hafnium zirconate [Pc], Si(Hf)-Si(Hf) complex, polar orthorhombic phase, Hf and Zr in alternate (001) planes, charge -1, spin 1/2, about C1 symmetry, nucleus: O with 2 Zr at 2.09 to 2.31 Å and 2 Hf at 2.18 to 2.27 Å, 3.91 Å from the atom with the most spin by DD-PBE0 on HSE06 geometries (remark: this charge is never the stable one) → a_iso(¹⁷O) -4.63 MHz, A_dip(¹⁷O) (A∥ = A_iso + 2A_dip) -1.32 MHz, ¹⁷O quadrupolar coupling constant CQ -1.15 MHz, Voronoi spin population of the atom 0.019 electrons
hafnium(IV) oxide [Pca2_1], N(O)-Sc(Hf) complex, charge +3, spin 1/2, on the O site with 3 Hf at a mean 2.10 Å, about C1 symmetry, nucleus: O with 4 Hf at 2.12 to 2.28 Å, 2.51 Å from the atom with the most spin by r2SCAN on HSE06 geometries (remark: the electron may be partly the host's own; in a test radical the isotropic part was over 25% off the all-electron value) → a_iso(¹⁷O) -5.80 MHz, A_dip(¹⁷O) (A∥ = A_iso + 2A_dip) -3.65 MHz
m-zirconium(IV) oxide, Ge(Zr)-Nb(Zr) complex, charge 0, spin 1/2, about C1 symmetry, nucleus: O with 3 Zr at 2.10 to 2.22 Å, 2.42 Å from the atom with the most spin by HSE (remark: this charge is never the stable one) → a_iso(¹⁷O) -39.7 MHz, A_dip(¹⁷O) (A∥ = A_iso + 2A_dip) -8.97 MHz, ¹⁷O quadrupolar coupling constant CQ -0.89 MHz, ηQ 0.58, Voronoi spin population of the atom 0.066 electrons, Ns↑ − Ns↓ in the atom's PAW sphere 0.005 electrons
cubic yttrium sesquioxide, Ge(Y)-Zr(Y) complex, charge +1, spin 1/2, on the Y site with 6 O at a mean 2.28 Å and the Y site with 6 O at a mean 2.28 Å, about C1 symmetry, nucleus: O with 3 Y at 2.23 to 2.26 Å and 1 Ge at 2.46 Å, 2.46 Å from the atom with the most spin by HSE (remark: this charge is never the stable one) → a_iso(¹⁷O) -51.0 MHz, A_dip(¹⁷O) (A∥ = A_iso + 2A_dip) -14.2 MHz, ¹⁷O quadrupolar coupling constant CQ -1.46 MHz, ηQ 0.54, Voronoi spin population of the atom 0.096 electrons, Ns↑ − Ns↓ in the atom's PAW sphere 0.006 electrons
corundum (aluminum(III) oxide), C(O)-Zn(Al) complex, charge 0, spin 1/2, about C1 symmetry, nucleus: O with 3 Al at 1.82 to 2.03 Å and 1 Zn at 2.11 Å, 2.55 Å from the atom with the most spin by HSE (remark: this charge is never the stable one) → a_iso(¹⁷O) -35.0 MHz, A_dip(¹⁷O) (A∥ = A_iso + 2A_dip) -11.4 MHz, ¹⁷O quadrupolar coupling constant CQ 1.80 MHz, ηQ 0.09, Voronoi spin population of the atom 0.068 electrons, Ns↑ − Ns↓ in the atom's PAW sphere 0.004 electrons
alpha-quartz SiO2 [P3221], Al on Si's site next to Zr on Si's site, charge 0, spin 1/2, about C1 symmetry, nucleus: O with 1 Al at 1.80 Å and 1 Zr at 2.03 Å, with the most spin by r2SCAN on HSE06 geometries (remark: HSE06, which gave the structure, may spread the hole too far; in a test radical the isotropic part was over 25% off the all-electron value) → a_iso(¹⁷O) -75.4 MHz, A_dip(¹⁷O) (A∥ = A_iso + 2A_dip) -95.3 MHz
rock-salt magnesium monoxide, substitutional vanadium impurity at the Mg site, charge 0, spin 3/2, about Oh symmetry, nucleus: O with 5 Mg at 2.08 to 2.11 Å and 1 V at 2.14 Å, 2.14 Å from the atom with the most spin, mean of 6 alike by DD-PBE0 on HSE06 geometries → a_iso(¹⁷O) 1.12 MHz, A_dip(¹⁷O) (A∥ = A_iso + 2A_dip) 0.89 MHz, ¹⁷O quadrupolar coupling constant CQ -0.61 MHz, Voronoi spin population of the atom 0.044 electrons
beta-gallium sesquioxide [C2/m], C(O)-Fe(Ga) complex, charge +3, spin 2, on the Ga site with 6 O at a mean 2.00 Å and the O site with 3 Ga at a mean 1.87 Å, about Cs symmetry, nucleus: O with 3 Ga at 1.87 to 2.09 Å and 1 Fe at 2.15 Å, 2.15 Å from the atom with the most spin by PBEsol on HSE06 geometries → a_iso(¹⁷O) -12.0 MHz, A_dip(¹⁷O) (A∥ = A_iso + 2A_dip) -3.31 MHz, ¹⁷O quadrupolar coupling constant CQ 2.99 MHz, Voronoi spin population of the atom 0.083 electrons